## substitutional H on an O site in amorphous indium zinc oxide (In/Zn = 1/5), averaged over sites
HISS results
remark: a learned potential made the glass; not checked against measurements
reaction energy per H for filling the vacancy from H2 gas (negative = favorable), charge state 0 when empty and +1 when filled, Fermi level at the CBM: -0.61 eV
reaction energy per H for filling the vacancy from H2 gas (negative = favorable), charge state +2 when empty and +1 when filled, Fermi level at the CBM: -0.94 eV